compound; space group; case; theory; remark; result
gas-phase reaction Y(OMe)3 + NH3 → Y(NH2)(OMe)2 + MeOH; -; -; r2SCAN-D4//PBE0-D3(BJ); not checked against measurements; reaction enthalpy at 298 K 80.6 kJ/mol
a 5-atom Cu cluster on bare rutile TiO2(110); -; lowest form found, unreacted with the surface; rev-vdW-DF2; "the same calculation in r2SCAN+rVV10 missed its lab check; the program warned about an electronic state; depends on the slab's thickness"; energy to detach one atom as an isolated adatom 1.52 eV
Pt5Ga3; Cmmm; r2SCAN structure, axes c < a < b; LAK + Boltzmann transport with a constant relaxation time; "the same calculation in r2SCAN missed its lab check on Hall coefficients for a constant mean free path; the lattice has imaginary phonons at 295 K in one or more functionals; so anisotropic that a polycrystal's value can lie far from the mean"; "ordinary weak-field Hall coefficient at 295 K (negative if electron-like) (field along a) -1.39 ×10⁻¹⁰ m³/C; ordinary weak-field Hall coefficient at 295 K (negative if electron-like) (field along b) -1.86 ×10⁻¹⁰ m³/C; ordinary weak-field Hall coefficient at 295 K (negative if electron-like) (field along c) -0.301 ×10⁻¹⁰ m³/C; ordinary weak-field Hall coefficient at 295 K (negative if electron-like) (averaged over directions) -1.18 ×10⁻¹⁰ m³/C"
substitutional Ge at the Mo site 3.1 Å below the Si-terminated (112) surface of tetragonal MoSi2; -; -; BEEF-vdW on rescaled rev-vdW-DF2 geometries; the same calculation in rev-vdW-DF2 missed its lab check on pure metals; "substitution energy (Ge taken from solid Ge, Mo returned to solid Mo) 3.95 eV; segregation energy (from the like site 5.0 Å deep, negative if this site is favored) -0.65 eV"
one Co atom on substrate-free monolayer 1H-MoTe2 with one vacant Mo site; -; -; r2SCAN+rVV10; "not checked against measurements; the atom falls into the opening, which then holds it; a hop in from further out wasn't calculated; leaving the opening costs more"; barrier to pass through the sheet from where it lands 0.00 eV
amorphous In-Ga-Zn oxide (In:Ga:Zn = 1:2:1); -; Ga atom (bonded to 5 O at 1.90 to 2.01 Å), defect-free, quenched sample 1; LAK on r2SCAN geometries; "such values missed their lab check; a learned potential made the glass"; quadrupole coupling C_Q of ⁷¹Ga 14.6 MHz
gaseous NiCl2(NCMe); -; NCMe: acetonitrile; ωB97M-V//PBE0-D3(BJ); -; energy of the broken-symmetry singlet relative to the triplet 53.8 kJ/mol
the first transition state in the aqueous cleavage of the Si-O bond of SiH2(OSiH3)-OSiH3 (a cluster model of hydrogen silsesquioxane) by water; -; "3 further explicit waters, in pure water, associative path; at this point: Si-O forms"; ωB97M-V/SMD//B3LYP-D4; the vibrations don't confirm a saddle; "Si-O Wiberg bond order (bond to the leaving group) 0.70; intrinsic atomic orbital charge on the central Si 1.33 e; intrinsic atomic orbital charge on the leaving O -1.01 e; Si-O Wiberg bond order (forming bond) 0.25"
beta-Si3N4; P63/m; Mn on Si's site, in its lowest form at each charge; r2SCAN; "the supercell may bias an open shell's anisotropy; not checked against measurements"; "slope of the formation energy with tensile biaxial strain in the (001) plane (charge -2, Fermi level at the valence band top) -254 meV/%; slope of the formation energy with tensile strain under uniaxial stress along [100] (charge -2, Fermi level at the valence band top, minimum over orientations) -111 meV/%; slope of the formation energy with tensile strain under uniaxial stress along [100] (charge -2, Fermi level at the valence band top, maximum over orientations) -26 meV/%"
Ba(OH)(g) + e⁻ → Ba(g) + OH⁻(g); -; -; B2GP-PLYP-D3(BJ)//ωB97X-D3(BJ); not checked against measurements; thermochemical threshold energy at 0 K 2.72 eV
reaction TiCpCl3* + H* → TiCl3* + CpH* on Al-terminated Al3Ti(110); -; -; r2SCAN+rVV10//rev-vdW-DF2; "the same calculation in rev-vdW-DF2 missed its lab check; may include the slab's own magnetism; the path may rise further; a lower minimum lies just before the saddle; only an estimate, as no saddle converged"; activation barrier from the separately adsorbed reactants 0.01 eV
free-standing (110) slab of polar orthorhombic (Pca21) Hf0.5Zr0.5O2 with 8 cation layers; -; polar axis c, Hf and Zr in alternate planes, 2×1 cell, bare; r2SCAN+rVV10; "the same calculation in HSE06 missed its lab check; the k-mesh can miss a band edge"; ionisation energy (from the bulk band edge, mean of both faces) 6.16 eV
otherwise clean Si(001)-2×1 with one P atom at the nearest like top-layer site not bonded to the site; -; "reaction BH2* → BH* + H* (decomposition of an adsorbed fragment; the group's H moves to a surface Si atom that is three or more bonds from its site, and its B atom bonds to a surface Si atom that is two bonds from its site) at the two atoms of one dimer (Si-BH2 and Si-H), 2.36 nm² cell"; transition-state theory on HSE06-D3(BJ)//r2SCAN+rVV10; "r2SCAN+rVV10 missed its lab check on barriers; a bare dimer is flat rather than buckled in some state; its electronic state is in doubt; the surface rearranged as it relaxed"; "log10 of the rate constant of crossing the barrier in s⁻¹ (400 °C) -0.3; log10 of the rate constant of crossing the barrier in s⁻¹ (600 °C) 2.8; log10 of the rate constant of crossing the barrier in s⁻¹ (800 °C) 4.8; log10 of the rate constant of crossing the barrier in s⁻¹ (1000 °C) 6.2"
clean AlN(10-10) slab; -; "surface Al atom (bonded to H and 3 N; 0.1 Å above the adsorbate-free surface's top heavy atom) beside reacted H2 (split into H (on N) and H (on Al)), coverage 1.08 per nm²"; r2SCAN ΔSCF on r2SCAN+rVV10 geometries; "its lab check passed, but had no case like this; its calibration, in a metal, may not carry over; other products may be lower"; core-level Al 2p3/2 binding energy (from the vacuum level of the adsorbate-free surface, calibrated to one measured line) 77.24 eV
hydrogenated a-SiC containing 42 atom % H (Si40C44H60 supercell); -; reaction Si-C + HF → Si-F + H-C of one molecule with one Si-C bond, at one 1.91 Å bond picked for a low product, with the attacked Si bonded to 1 H and 3 C, and the leaving C to 1 H and 3 Si at angles of 101°, 103° and 131° to the bond; r2SCAN on r2SCAN+rVV10 geometries; "barely checked against measurements; the glass is a bond-switching model; probably about 0.2 eV too low, to judge by coupled cluster on molecules"; "transition-state energy (relative to the free gas and the empty glass) 1.29 eV; activation barrier (from the molecule's lowest state beside the bond) 1.45 eV"
near-interface Ga dangling bond backed by three N, Si3N4 on the polar faces of Al0.25Ga0.75N; -; 0.6 Å into the Al0.25Ga0.75N from interface 1, the metal face, (0001), of Al0.25Ga0.75N against Si3N4, total charge 0, reaction: Ga-H + HF → Ga-F + H2; HISS; "one path at one site in one model; the bonds that change differ from those named; the start was held apart, and is no minimum; not checked against measurements"; reaction energy (final less initial state) -2.51 eV
hydrogenated amorphous silicon nitride (a-SiN:H, 20 at.% H, Si44N62H26 supercell); -; reaction Si-N + NH3 → Si-NH2 + H-N of one molecule with one Si-N bond, at one 1.72 Å bond picked as typical, with the attacked Si bonded to 4 N, and the leaving N to 3 Si at angles of 123° and 147° to the bond; PBE0-D3(BJ) on r2SCAN+rVV10 geometries; the glass is a bond-switching model; "calculated gap of the cell at Γ (before the molecule comes) 6.19 eV; calculated gap of the cell at Γ (with the molecule beside it, before it reacts) 6.20 eV"
a-Al2O3 with an OH site density of 7.2 sites/nm²; -; "reaction O-[C4H12NSi]* + Mo(NMe2)4 → O-Mo(NMe2)3* + [C4H12NSi]NMe2 (Mo(NMe2)4 = tetrakis(dimethylamido)molybdenum) at a full inhibitor layer of bis(dimethylamino)dimethylsilane (bound by SiMe2(NMe2)2 + H* → SiC4H12N* + C2H7N; 1.8 per nm²), 1.11 nm² cell"; HSE06-D3(BJ)//r2SCAN+rVV10; "not checked against measurements; an unconfirmed saddle; its electronic state is in doubt; one patch of a glass that a learned potential made; the slab has a lower form"; "transition-state energy (relative to the separated reactants) 2.17 eV; activation barrier (from the adsorbed state) 2.85 eV"
amorphous In-Ga-O with In:Ga = 2:1; -; "O atom (bonded to 2 In and 1 Ga; 3.59 Å from the defect) at interstitial H (charge -1; as H on metal; nearest metals In at 1.9 Å, In at 1.9 Å, Ga at 2.5 Å, Ga at 2.6 Å and In at 3.2 Å)"; HSE06 on r2SCAN geometries; "such values missed their lab check; a learned potential made the glass; usually not the lowest form at this charge; includes a lasting rearrangement of the glass"; quadrupole coupling C_Q of ¹⁷O 4.77 MHz
fragmentation of Cu(111)-bound SiN(C(CH3)(NCH3))(CH3) into adsorbed atomic silicon and adsorbed N,N'-dimethylacetamidinate (Me-amd); -; Me-amd: N,N'-dimethylacetamidinate; optB88-vdW//rev-vdW-DF2; not checked against measurements; reaction energy (each species adsorbed separately) 0.49 eV
first transition state for Ga–O bond cleavage in Ga(OH)F(H2O)-OGa(OH)2(H2O) (Ga2O3 cluster model) by HF in water; -; "3 further explicit waters, etchant at 1 mol/L, a path on which the metal first binds the new group; at this point: Ga-F forms and 2 H transfers"; ωB97M-V/SMD//B3LYP-D4; -; "Ga-O Wiberg bond order (bond to the leaving group) 0.48; intrinsic atomic orbital charge on the central Ga 1.40 e; intrinsic atomic orbital charge on the leaving O -0.83 e; Ga-F Wiberg bond order (forming bond) 0.16"
a single Mo adatom on fcc Co(100); -; -; RPBE; -; "distance to the nearest Co atom (at its lowest site) 2.32 Å; height above the clean surface's outermost atom (at its lowest site) 1.49 Å; Bader charge (at its lowest site) 0.32 e; magnitude of its Hirshfeld spin moment (at its lowest site) 0.98 μB"
a-HfO2 with an OH site density of 6.7 sites/nm²; -; "reaction O-[C4H12NSi]* + Hf(NMe2)4 → O-Hf(NMe2)3* + [C4H12NSi]NMe2 (Hf(NMe2)4 = tetrakis(dimethylamido)hafnium) at a full inhibitor layer of bis(dimethylamino)dimethylsilane (bound by SiMe2(NMe2)2 + H* → SiC4H12N* + C2H7N; 1.7 per nm²), less one molecule per cell,, 1.19 nm² cell"; r2SCAN+rVV10; "not checked against measurements; one patch of a glass that a learned potential made; other bonds change too"; reaction energy (from the separated reactants to the adsorbed products) -1.47 eV
solid Zn(tmeda)(C8H4F3O2S)2 (C8H4F3O2S has SMILES O=C(C=C([O-])C(F)(F)F)c1cccs1); -; molecular crystal, space group P21/c, 4 formula units per primitive cell; rev-vdW-DF2; "this method missed its lab check on differences between like compounds; melting and decomposition are ignored; this method overstates metal-organics' vapor pressures, on average over tenfold; a very soft mode may overstate the entropy and pressure; this functional's sublimation energies depend on the pseudopotentials"; "log10 of the vapor pressure in Pa (25 °C) -7.2; log10 of the vapor pressure in Pa (150 °C) 0.6; log10 of the vapor pressure in Pa (200 °C) 2.5; log10 of the vapor pressure in Pa (250 °C) 4.1; sublimation temperature at a vapor pressure of 1 Torr 462 K"